Calculated properties

At the DFT (r2SCAN) level, CsRbZnS in F-43m shows a ρ of 3.776 g/cm^3, a mean nearest-neighbor separation of 3.560 angstrom, a lattice parameter a of 8.220 angstrom and a ⟨d_NN⟩ (S site, 8-fold coordination) of 3.560 angstrom.
According to DFT (r2SCAN), InGa3P4 in R3m has a ρ of 4.306 g/cm^3, a mean nearest-neighbor separation of 2.378 angstrom, a lattice parameter a of 3.932 angstrom, a lattice parameter c of 38.70 angstrom and a ⟨d_NN⟩ (P site, 4-fold coordination) of 2.413 angstrom.